compound & functional & result \\
\hline
hexagonal CdSe(10$\bar{1}$0)/cubic GeTe(111) heterointerface & r2SCAN+rVV10 with HSE06 band edges & hole barrier from CdSe into GeTe -1.68 eV; electron barrier from GeTe into CdSe -0.502 eV \\
hexagonal CdSe(0001)A/Mg$_{2}$Si(111) heterointerface & r2SCAN+rVV10 with HSE06 band edges & hole barrier from CdSe into Mg$_{2}$Si -1.20 eV; electron barrier from Mg$_{2}$Si into CdSe -0.283 eV \\
tetragonal ZrO$_{2}$(001)/SiO$_{2}$(110) [I$\bar{4}$2d] heterointerface & r2SCAN+rVV10 with HSE06 band edges & hole barrier from ZrO$_{2}$ into SiO$_{2}$ 0.821 eV; electron barrier from SiO$_{2}$ into ZrO$_{2}$ -1.31 eV \\
MgAl$_{2}$C$_{2}$(0001)/Te(10$\bar{1}$0) heterointerface & r2SCAN+rVV10 with HSE06 band edges & hole barrier from MgAl$_{2}$C$_{2}$ into Te -0.349 eV; electron barrier from Te into MgAl$_{2}$C$_{2}$ 1.77 eV \\
cubic ZrO$_{2}$(110)/ZnTiO$_{3}$(10$\bar{1}$4) heterointerface & r2SCAN+rVV10 with HSE06 band edges & hole barrier from ZrO$_{2}$ into ZnTiO$_{3}$ 0.581 eV; electron barrier from ZnTiO$_{3}$ into ZrO$_{2}$ 0.815 eV \\
LiI(100)/Y$_{2}$Si$_{2}$O$_{7}$(110) heterointerface & r2SCAN+rVV10 with HSE06 band edges & hole barrier from LiI into Y$_{2}$Si$_{2}$O$_{7}$ 2.34 eV; electron barrier from Y$_{2}$Si$_{2}$O$_{7}$ into LiI 0.690 eV \\
AlInN$_{2}$(010) [wurtzite (10-10)]/InN(11$\bar{2}$0) heterointerface, fit 2 & r2SCAN+rVV10 with HSE06 band edges & hole barrier from AlInN$_{2}$ into InN -0.463 eV; electron barrier from InN into AlInN$_{2}$ 1.37 eV \\
Pbam PbZrO3(001) on Pnma SrZrO3(010) & r2SCAN+rVV10 with HSE06 band edges & hole barrier from PbZrO$_{3}$ into SrZrO$_{3}$ 1.01 eV; electron barrier from SrZrO$_{3}$ into PbZrO$_{3}$ -0.762 eV \\